DFT results

- ZnSi3P2 (No. 119): r²SCAN shear modulus 61 GPa, modulus of elasticity 151 GPa